When a neutral Cu vacancy (V_Cu) (13-fold site) in tetragonal Hf5Cu3 [P4/mmm, no. 123] (32-atom cell, Hf-rich growth conditions) is calculated with PET-OMat-S (machine-learned potential), the formation enthalpy is 0.96 eV.